DFT results

Calculations on Al2NNb3 (P4132) (r2SCAN structure) with r2SCAN + Boltzmann transport with a constant mean free path (remark: this method missed its lab check) yield an apparent charge-carrier density from the modulus of the mean Hall constant at 295 K of 0.463 ×10²² cm⁻³ and a Hall mobility μH at 295 K per nanometer of mean free path of 3.64 cm² V⁻¹ s⁻¹. Calculations on polarite (BiPd) (r2SCAN structure, axes b < a < c) with LAK + Boltzmann transport with a constant mean free path (remark: the same calculation in r2SCAN missed its lab check) yield an apparent charge-carrier density from the modulus of the mean Hall constant at 295 K of 5.37 ×10²² cm⁻³ and a Hall mobility μH at 295 K per nanometer of mean free path of 0.787 cm² V⁻¹ s⁻¹. With PBEsol + Boltzmann transport with a constant mean free path, we obtain for As2BaPt (Cmcm) (r2SCAN structure, axes c < a < b) (remark: the same calculation in r2SCAN missed its lab check; so anisotropic that a polycrystal's value can lie far from the mean) an apparent charge-carrier density from the modulus of the mean Hall constant at 295 K of 4.86 ×10²² cm⁻³ and a Hall mobility μH at 295 K per nanometer of mean free path of 0.595 cm² V⁻¹ s⁻¹. With r2SCAN + Boltzmann transport with a constant mean free path, we obtain for BRuTa (Pmma) (r2SCAN structure, axes b < c < a) (remark: this method missed its lab check; so anisotropic that a polycrystal's value can lie far from the mean) an apparent charge-carrier density from the modulus of the mean Hall constant at 295 K of 1.75 ×10²² cm⁻³ and a Hall mobility μH at 295 K per nanometer of mean free path of 2.63 cm² V⁻¹ s⁻¹. With PBEsol + Boltzmann transport with a constant mean free path, we obtain for Au3Ga2Rb (Pnma) (r2SCAN structure, axes b < c < a) (remark: the same calculation in r2SCAN missed its lab check; so anisotropic that a polycrystal's value can lie far from the mean) an apparent charge-carrier density from the modulus of the mean Hall constant at 295 K of 1.21 ×10²² cm⁻³ and a Hall mobility μH at 295 K per nanometer of mean free path of 1.70 cm² V⁻¹ s⁻¹. With r2SCAN + Boltzmann transport with a constant mean free path, we obtain for Br5C2La4 (Immm) (r2SCAN structure, axes a < b < c) (remark: this method missed its lab check; without dispersion, so weakly bound layers or chains may lie too far apart; may not be converged; so anisotropic that a polycrystal's value can lie far from the mean; numerically unsure, as it hardly conducts in one direction) an apparent charge-carrier density from the modulus of the mean Hall constant at 295 K of 0.554 ×10²² cm⁻³. Calculations on Ga6LaPd (P4/mmm) (r2SCAN structure) with PBEsol + Boltzmann transport with a constant mean free path (remark: the same calculation in r2SCAN missed its lab check; so anisotropic that a polycrystal's value can lie far from the mean) yield an apparent charge-carrier density from the modulus of the mean Hall constant at 295 K of 1.18 ×10²² cm⁻³ and a Hall mobility μH at 295 K per nanometer of mean free path of 3.15 cm² V⁻¹ s⁻¹. With LAK + Boltzmann transport with a constant mean free path, we obtain for Au4KSn6 (Fddd) (r2SCAN structure, axes a < b < c) (remark: the same calculation in r2SCAN missed its lab check; so anisotropic that a polycrystal's value can lie far from the mean) an apparent charge-carrier density from the modulus of the mean Hall constant at 295 K of 0.687 ×10²² cm⁻³ and a Hall mobility μH at 295 K per nanometer of mean free path of 3.43 cm² V⁻¹ s⁻¹. Calculations on Ga2Li3 (R-3m) (r2SCAN structure) with PBEsol + Boltzmann transport with a constant mean free path (remark: the same calculation in r2SCAN missed its lab check) yield an apparent charge-carrier density from the modulus of the mean Hall constant at 295 K of 2.00 ×10²² cm⁻³ and a Hall mobility μH at 295 K per nanometer of mean free path of 2.02 cm² V⁻¹ s⁻¹. With PBEsol + Boltzmann transport with a constant mean free path, we obtain for AlHfPt (P-62m) (r2SCAN structure) (remark: the same calculation in r2SCAN missed its lab check; so anisotropic that a polycrystal's value can lie far from the mean) an apparent charge-carrier density from the modulus of the mean Hall constant at 295 K of 1.28 ×10²² cm⁻³ and a Hall mobility μH at 295 K per nanometer of mean free path of 3.14 cm² V⁻¹ s⁻¹. With LAK + Boltzmann transport with a constant mean free path, we obtain for BaIr2Si2 (P21/c) (r2SCAN structure, axes b < c < a) (remark: the same calculation in r2SCAN missed its lab check; so anisotropic that a polycrystal's value can lie far from the mean) an apparent charge-carrier density from the modulus of the mean Hall constant at 295 K of 1.80 ×10²² cm⁻³ and a Hall mobility μH at 295 K per nanometer of mean free path of 0.953 cm² V⁻¹ s⁻¹. Calculations on epsilon-Cu3Sn (Pmmn) (r2SCAN structure, axes a < c < b) with PBEsol + Boltzmann transport with a constant mean free path (remark: the same calculation in r2SCAN missed its lab check) yield an apparent charge-carrier density from the modulus of the mean Hall constant at 295 K of 4.79 ×10²² cm⁻³ and a Hall mobility μH at 295 K per nanometer of mean free path of 1.34 cm² V⁻¹ s⁻¹.